DFT results

WReTe4 (P-6m2), at 6 GPa by r2SCAN+rVV10 => unit-cell edge length a 3.505 Å, c-axis lattice parameter 13.12 Å, crystallographic density Dx 10.47 g/cm³, mean nearest-neighbour (NN) spacing 2.682 Å, shortest Te nearest-neighbour distance 2.658 Å, maximum first-shell Te–neighbour separation r_max 2.706 Å
monoclinic LaSVO6 (No. 15) by PBE+U => unit-cell edge length a 5.080 Å, cell parameter along the b axis 8.560 Å, c-axis lattice parameter 10.10 Å, lattice parameter β (conventional cell) 91.10 deg